DFT results

Co6Cu3LiO12 in P-31m, trigonal by r²SCAN (remark: the magnetic order is undecided) => energy gain of the FM state over the most stable alternative spin configuration -2 meV per magnetic atom
hexagonal LaKF4 in P-6, hexagonal by r²SCAN => bulk modulus 65 GPa
Ti2ZrRb2O7 in P21/m, monoclinic by r²SCAN => ρ 4.38 g/cm3, ΔE vs. competing phases 51 meV atom⁻¹, E_coh per atom 6.10 eV/atom
ZnMgAs2 in P21/c, monoclinic by r2SCAN+rVV10 => cell volume per atom 20.5 A^3/atom
Cu3Hf8YLaCa3SrTe6 in I4/mmm, tetragonal by r²SCAN => elastic shear modulus 34 GPa, elastic modulus 86 GPa
Al2In2PtPd7(013) surface in Pm, monoclinic by r2SCAN+rVV10 => E_surf 1.66 J m-2
KBiTeS in F-43m by r2SCAN+rVV10 => elastic shear modulus 22 GPa, elastic modulus 55 GPa
Ta2CTe2 in P-3c1, trigonal, species: O2 by rev-vdW-DF2 => exothermicity of the O2 uptake reaction 7.56 eV per molecule, first-step gravimetric O2 capacity 1.6 %
Ta2VO3(AsO4)3 in P2/c by HSE => calculated bandgap 3.56 eV
Ta4H3 in I-43d, cubic by r2SCAN+rVV10 => elastic shear modulus 62 GPa, elastic modulus 170 GPa
In4TiZr3Si6Te2 in P21/m, monoclinic by r2SCAN+rVV10 => particle elongation (Gibbs–Wulff construction) 1.06, flatness of the crystal's equilibrium form 3.1, Wulff area ratio A_{hkl}/A_total for the dominant form 59 %, mean specific surface energy of the Wulff polyhedron 0.70 J m-2, formation energy E_f of 5 nm NPs -0.412 eV/atom, sphericity of the equilibrium crystal shape 0.74
Cu16ZnGa15Se16S15I in P1 by r2SCANh => cell volume per atom 20.4 A^3/atom
TaZrSi in I4/mmm, tetragonal by r²SCAN => ΔEf -0.76 eV/atom
LaNiZn in P-62m, (10-12) surface, no spin by GGA-PBEsol => electron work function 3.10 eV
InAuTi in F-43m, cubic by r²SCAN => ρ 9.60 g/cm3, ΔE vs. competing phases 7 meV atom⁻¹, E_coh per atom 3.87 eV/atom
orthorhombic perovskite HgKF3 by r²SCAN => ρ 5.73 g/cm3, ΔE vs. competing phases -2 meV atom⁻¹, E_coh per atom 2.96 eV/atom
La3SbN2 in Cmcm, orthorhombic by r²SCAN => net magnetization 0.00 μB per atom
W3BaN6(11-24) surface in P63/mcm, hexagonal by r2SCAN+rVV10 => electron work function 4.90 eV
Cs3BaPO4Te in Pmc21, orthorhombic by HSE => ΔEf -2.19 eV/atom
Ag4Hg4V3O16As in P2, monoclinic by HSE => calculated bandgap 2.56 eV
Os2LuB2 in Fddd, orthorhombic by r²SCAN => ΔEf -0.50 eV/atom
Al6Ca2O11 in Pnnm, orthorhombic by r²SCAN => elastic shear modulus 65 GPa, elastic modulus 163 GPa
V3O in P21/m, monoclinic by r²SCAN => ΔEf -1.05 eV/atom
orthorhombic perovskite CrLaO3 by r2SCAN+U => net magnetization 0.00 μB per atom
ZnPtHfMg in F-43m, cubic by r²SCAN => net magnetization 0.00 μB per atom
ScAuMgO3 in R-3m, rhombohedral by r²SCAN => net magnetization 0.00 μB per atom
InFe15GdSi15O48 in P1, triclinic by r2SCAN+U => ΔEf -2.49 eV/atom
chalcopyrite CuInS2 in I-42d by HSE06 with spin-orbit coupling => ΔEg (smallest vertical gap minus band gap, HSE06 with SOC) 0.00 eV, HSE06 energy gap without minus with spin-orbit interaction 0.01 eV
WAcN3 in Pca21, orthorhombic by HSE => calculated bandgap 1.28 eV
AlCo2Pr2 in C2/c, monoclinic by r²SCAN => elastic shear modulus 24 GPa, elastic modulus 65 GPa
SmRu2Si2 in Pnma, (102) surface by r²SCAN => E_surf 1.76 J m-2
Cu15O8 in R-3m, rhombohedral by r²SCAN => ΔEf -0.48 eV/atom